Simulation summary

- In<sub>2</sub>ZnS<sub>2</sub>TeSe [P1]: PBEsol+D3(BJ) m<sub>e</sub>* 0.13 m_0
- Fe4Si3Ge3 [C222]: r²SCAN formation energy from the elements 0.01 eV per atom
- Li5PTe [P4/mmm]: LDA formation energy from the elements -0.81 eV per atom
- TlSrBa<sub>2</sub>O [P4/mmm]: HSEsol bulk modulus K 37 GPa
- ReMoS<sub>4</sub> [P2<sub>1</sub>/m]: r2SCAN+rVV10 electronic DOS in a window of about ±0.4 eV centered on the Fermi energy 0.269 states/eV per atom
- Cr<sub>2</sub>GaNaO<sub>8</sub> [C2/m], +2.4% biaxial strain in the (100) plane: GGA-PBEsol strain-induced change in total energy 4.375 meV/atom, mean in-plane stress σ<sub>∥</sub> (positive = tensile) 2.354 GPa
- ordered HgBeSe<sub>0.5</sub>Te<sub>1.5</sub> [P3m1]: r²SCAN a-axis lattice constant 4.220 Å, c lattice constant 14.23 Å, mass per unit volume 6.667 g/cm3, average nearest-neighbour interatomic distance 2.526 Å, minimum first-shell distance around Be 2.425 Å, maximum first-shell Be–neighbour separation r<sub>max</sub> 2.555 Å
- magnesium metagermanate (MgGeO<sub>3</sub>) [R3], -1.2% biaxial strain in the (0001) plane: GGA-PBEsol (remark: doubtful) directional harmonic mean hole mass ⟨1/m<sub>h</sub>*⟩⁻¹ 2.384 m_0